Computed values

When the Bi_Ge–v_Ge pair in diamond-cubic Ge (at the measured lattice, charge 0, spin 1/2, about Cs symmetry, nucleus: Ge with 3 Ge at 2.44 to 2.45 Å and 1 Bi at 2.76 Å, 4.58 Å from the atom with the most spin, mean of 2 alike) is calculated with HSE06 hybrid DFT (remark: probably depends on the cell's size; sensitive to the k-mesh; the isotropic part lacks core polarization), the ⁷³Ge hyperfine principal value A_1 (ordered by increasing magnitude) is -4.79 MHz, the ⁷³Ge principal hyperfine coupling constant of intermediate magnitude is -4.95 MHz and the largest-magnitude principal value of the ⁷³Ge hyperfine tensor is -11.5 MHz.